DFT results

δ-Ni$_3$Nb
functional: linear response in PBEsol
total EPC strength: 0.26

L11 NiCu (R-3m)
functional: linear response in PBEsol
total EPC strength: 0.11